Calculated properties

| crystal | space group | system | theory | remark | result |
|---|---|---|---|---|---|
| Ti6ZnSb | Pm-3 | - | r²SCAN | - | volume magnetization μ$_{0M}$ 0.099 T; spin polarization of the density of states at the Fermi level 8 % |
| tungsten ditelluride | #187 | - | HSE06 with spin–orbit coupling | - | intrinsic S$_{cc}$(600 K) -883 μV K⁻¹; intrinsic S$_{cc}$(900 K) -683 μV K⁻¹ |
| L21 Rh$_{2}$CuSn | - | - | MS2 | - | E$_{form}$ -0.38 eV per atom |
| cubic CuBr (100)/tetragonal ZnSnP$_{2}$ (100) interface, coincidence cell 2 | - | - | r2SCAN+rVV10 | not checked against measurements | VBO (film − the substrate) 0.84 eV; CBO (film − the substrate) 0.41 eV |
| FeCo$_{14}$Ga | #65 | - | r2SCAN with spin–orbit coupling | - | orbital moment of Fe for a-axis magnetisation 0.054 μ_B; orbital moment per Fe atom (M ∥ c) 0.049 μ_B |
| Mg$_{3}$RhAu$_{2}$Ga$_{3}$ | #189 | 197Au Mössbauer resonance | r²SCAN | - | quadrupolar splitting for Au 2.20 mm/s; gold electric field gradient (V$_{zz}$) 20.7 ×10²¹ V/m²; (V$_{xx}$ − V$_{yy}$)/V$_{zz}$ at the Au site 0.00 |
| Zr$_{10}$Ir$_{3}$Pt$_{3}$ | #189 | 193Ir Mössbauer resonance | r²SCAN | - | quadrupolar splitting for Ir 0.32 mm/s; iridium electric field gradient (V$_{zz}$) 2.07 ×10²¹ V/m²; (V$_{xx}$ − V$_{yy}$)/V$_{zz}$ at the Ir site 0.19 |
| YPb$_{2}$ on Si (111) | - | - | r²SCAN | - | interfacial energy 0.22 J/m^2 |